- C2H5 adsorbate on the (101) surface of α-cristobalite SiO2 with a single silanol coverage of 4.9 per nm², not dissociated, surface concentration 0.61E14 cm-2: ωB97M-V//r2SCAN+rVV10 (remark: the same calculation in r2SCAN+rVV10 missed its lab check) ΔE_ads (negative means binding) -0.36 eV